1. amorphous HfO2 with 6.7 OH per nm², surface O atom (bonded to Hf, and to W of the adsorbate; 1.1 Å below the adsorbate-free surface's top heavy atom) beside intact adsorbed WCl6, coverage 0.84 per nm²: r2SCAN+rVV10 (remark: one small patch, and a learned potential made the glass; at best metastable, as a reacted form is lower; a bond of the surface opens) bond length O-Hf 2.13 Å, bond length O-W (to the adsorbate) 1.78 Å